When the reaction SiCl4 → SiCl3* + Cl* on amorphous Al2O3 with 7.2 OH per 100 Å² of surface (1.11 nm² supercell, gas pressure 10 Pa) is calculated with transition-state theory on HSE06-D3(BJ)//r2SCAN+rVV10 (remark: r2SCAN+rVV10 missed its lab check on sticking probabilities; a higher saddle may lie on the way; includes a surface proton's move; one patch of a glass that a learned potential made; other bonds change too; the slab has a lower form; with estimated vibrations), the log10 of the rate constant from the adsorbed state in s⁻¹ at 250 °C is 10.6. When the reaction O-H* + HfCpCl3 → O-HfCl3* + CpH (HfCpCl3 = trichloro(cyclopentadienyl)hafnium) at a full inhibitor layer of bis(dimethylamino)dimethylsilane (bound by SiMe2(NMe2)2 + H* → SiC4H12N* + C2H7N; 2.1 per nm²), less one molecule per cell, on amorphous SiO2 with 4.1 OH per 100 Å² of surface (1.45 nm² supercell, gas pressure 10 Pa) is calculated with transition-state theory on HSE06-D3(BJ)//r2SCAN+rVV10 (remark: not checked against measurements; one patch of a glass that a learned potential made; the reference layer relaxed to a lower form; the slab has a lower form; with estimated vibrations), the log10 of the rate constant from the adsorbed state in s⁻¹ at 250 °C is -3.6.